Compound	Symmetry	Case	Theory	Result
InZn3Ag4Sr2	P-4m2, tetragonal	neutral vacancy on the Zn sublattice (4-fold site), simulation box of 30 atoms	DFT (r2SCAN)	mean outward shift of the defect site's first shell of neighbours 0.071 Å; largest shift of a host atom 0.125 Å
NiPtFe2	I4/mmm, tetragonal	neutral vacancy on the Ni sublattice, simulation box of 32 atoms	DFT-PBEsol	density of states within about 0.4 eV of the Fermi level 0.828 states/eV per atom; spin polarisation near the Fermi level -27.91 %; net spin moment of the cell 50.9 μB; largest spin moment on one atom 2.783 μB
Ga4CuNi	Fmmm, orthorhombic	substitutional Zn impurity at the Ni site, substitution level 1/4	DFT (LDA)	density of states within about 0.4 eV of the Fermi level 0.397 states/eV per atom
(10-10)-oriented La3Sb2S surface	P-3m1, trigonal	thickness t = 3.8 Å	DFT-PBEsol	density of states within about 0.2 eV of the Fermi level 0.566 states/eV per atom
PtZrSe4	C2/m, monoclinic	two-dimensional (2D) nanosheet, 1 monolayer	r2SCAN+rVV10+SOC	electron affinity 4.67 eV
(101)-oriented Rh5Ta4Mg surface	P4/mmm, tetragonal	thickness t = 11.4 Å	DFT-PBEsol	work function 4.17 eV
AlGa2PAs2	Imm2, orthorhombic	-	DFT-PBEsol	lowest optical phonon at the zone centre (negative if imaginary) 71.38 cm⁻¹
Al5Ni2Co2Ru	Amm2, orthorhombic	-	PBEsol+DMFT	largest lasting moment of a d shell in the paramagnet 0.269 μB; largest instantaneous moment of a d shell 1.347 μB; mass enhancement of the quasiparticles 1.363